DFT results

Task: estimate the r²SCAN result for monoclinic Sn<sub>2</sub>FeMn<sub>3</sub>F<sub>12</sub> (space group C2, no. 5) (remark: doubtful: the cell and its end members may not have kept one structure).
Answer: energy of mixing from Mn2SnF6 and Fe2SnF6 in the P-31m structure -2.220 meV/atom